compound & space group & case & functional & result \\
\hline
Ca2PF & No. 59 & ε_biax = +3% in the (001) plane, all other strains zero & evGW0@r2SCAN & calculated band gap 2.6 eV \\
FeCu2Al4 & No. 139 & - & PET-OMat-S (machine-learned potential) & volume 14 Å³/atom \\